DFT results

According to an optimally tuned hybrid (PBE-based), Li7O2Cl3 (space group No. 139) has a calculated lowest direct band gap minus fundamental band gap from the optimally tuned hybrid of 0.29 eV, a SR exact-exchange weight from optimal tuning of 33.8 % and a Wannier function spread (tuning orbital) of 2.58 Å².
At the an optimally tuned hybrid (PBE-based, with a spin-orbit correction) level, SrGa2B2O7 (space group Cmcm) shows a calculated lowest direct band gap minus fundamental band gap from the optimally tuned hybrid of 0.08 eV.
According to an optimally tuned hybrid (PBE-based, with a spin-orbit correction), Sr3Ta4O12F2 (space group No. 166) has a calculated lowest direct band gap minus fundamental band gap from the optimally tuned hybrid of 0.22 eV.
At the an optimally tuned hybrid (PBE-based) level, Ca3Al2O6 (space group No. 139) shows a calculated lowest direct band gap minus fundamental band gap from the optimally tuned hybrid of 0.19 eV, a SR exact-exchange weight from optimal tuning of 31.3 % and a Wannier function spread (tuning orbital) of 1.06 Å².
According to an optimally tuned hybrid (PBE-based, with a spin-orbit correction), ZnCN2 (space group No. 122) has a calculated lowest direct band gap minus fundamental band gap from the optimally tuned hybrid of 0.42 eV.
According to an optimally tuned hybrid (PBE-based, with a spin-orbit correction), stannite Cu2CdSnS4 (space group I-42m) has a calculated lowest direct band gap minus fundamental band gap from the optimally tuned hybrid of 0.00 eV.
According to an optimally tuned hybrid (PBE-based, with a spin-orbit correction), Cu2FeSn3S8 (space group No. 166) has a calculated lowest direct band gap minus fundamental band gap from the optimally tuned hybrid of 0.09 eV.
According to an optimally tuned hybrid (PBE-based, with a spin-orbit correction), Sr3Ta2O8 (space group No. 15) has a calculated lowest direct band gap minus fundamental band gap from the optimally tuned hybrid of 0.00 eV.
At the an optimally tuned hybrid (PBE-based, with a spin-orbit correction) level, MgZnSnO4 (space group No. 74) shows a calculated lowest direct band gap minus fundamental band gap from the optimally tuned hybrid of 0.00 eV.
According to an optimally tuned hybrid (PBE-based, with a spin-orbit correction), YWN3 (space group C2/c) has a calculated lowest direct band gap minus fundamental band gap from the optimally tuned hybrid of 0.14 eV.
According to an optimally tuned hybrid (PBE-based, with a spin-orbit correction), CdHf(BO3)2 (space group R-3) has a calculated lowest direct band gap minus fundamental band gap from the optimally tuned hybrid of 0.58 eV.
According to an optimally tuned hybrid (PBE-based, with a spin-orbit correction), kesterite Cu2ZnSiTe4 has a calculated lowest direct band gap minus fundamental band gap from the optimally tuned hybrid of 0.22 eV.
According to an optimally tuned hybrid (PBE-based, with a spin-orbit correction), Cu2ZnIn2S5 (space group No. 8) has a calculated lowest direct band gap minus fundamental band gap from the optimally tuned hybrid of 0.00 eV.
According to an optimally tuned hybrid (PBE-based, with a spin-orbit correction), Ba2Zn(PO4)2 (space group No. 12) has a calculated lowest direct band gap minus fundamental band gap from the optimally tuned hybrid of 0.28 eV.
According to an optimally tuned hybrid (PBE-based, with a spin-orbit correction), Bi2GeO5 (space group Cmc21) has a calculated lowest direct band gap minus fundamental band gap from the optimally tuned hybrid of 0.15 eV.
At the an optimally tuned hybrid (PBE-based, with a spin-orbit correction) level, BaBi2O6 (space group No. 162) shows a calculated lowest direct band gap minus fundamental band gap from the optimally tuned hybrid of 0.03 eV.
According to an optimally tuned hybrid (PBE-based, with a spin-orbit correction), α-LaB3O6 has a calculated lowest direct band gap minus fundamental band gap from the optimally tuned hybrid of 0.00 eV.
At the an optimally tuned hybrid (PBE-based, with a spin-orbit correction) level, Zn2VN3 (space group No. 36) shows a calculated lowest direct band gap minus fundamental band gap from the optimally tuned hybrid of 0.19 eV.
According to an optimally tuned hybrid (PBE-based), Nd4Ti3SnO14 (space group R-3m) (remark: 4f levels left out) has a calculated lowest direct band gap minus fundamental band gap from the optimally tuned hybrid of 0.00 eV, a SR exact-exchange weight from optimal tuning of 21.8 % and a Wannier function spread (tuning orbital) of 1.32 Å².
At the an optimally tuned hybrid (PBE-based, with a spin-orbit correction) level, NaSbSe2 (space group No. 166) shows a calculated lowest direct band gap minus fundamental band gap from the optimally tuned hybrid of 0.21 eV.
According to an optimally tuned hybrid (PBE-based, with a spin-orbit correction), cinnabar (HgS) (space group No. 154) has a calculated lowest direct band gap minus fundamental band gap from the optimally tuned hybrid of 0.07 eV.
According to an optimally tuned hybrid (PBE-based, with a spin-orbit correction), zinc-blende ZnS (space group F-43m) has a calculated lowest direct band gap minus fundamental band gap from the optimally tuned hybrid of 0.00 eV.
At the an optimally tuned hybrid (PBE-based, with a spin-orbit correction) level, AlGeTe (space group R-3m) shows a calculated lowest direct band gap minus fundamental band gap from the optimally tuned hybrid of 0.00 eV.
At the an optimally tuned hybrid (PBE-based, with a spin-orbit correction) level, Li2ZrTeO6 (space group No. 146) shows a calculated lowest direct band gap minus fundamental band gap from the optimally tuned hybrid of 0.35 eV.